First-principles data

r2SCAN gives interstitially incorporated Mo in amorphous SrTiO<sub>3</sub> (defect charge +4, energetically preferred site of each cell, arithmetic mean over cells) (remark: this method missed its lab check; a learned potential made the glass) a d<sub>min</sub>(Mo–X), X = any neighbouring atom of 1.91 angstrom.
r2SCAN gives Mo on Si's site at the C core of the Frank partial of vacancy type in SiC (P63mc) (4H polytype, Burgers vector 1/4[0001], line along ⟨11-20⟩, fault plane (0001), lowest core structure found, one defect per 12.3 Å of line) a distance between Mo and its closest neighboring atom at the core, charge 0 of 1.99 angstrom, a net atomic charge of Mo at the dislocation core from Löwdin population analysis, charge state 0 of 0.95 e, a Hirshfeld moment on the Mo atom at the dislocation core (q = 0) of 1.44 μB, a core-centre distance of the minimum-energy site, charge 0 of 2.3 angstrom and an excess Voronoi volume, in the undecorated dislocation core, of the lowest-energy site for defect charge 0 of 10.4 %.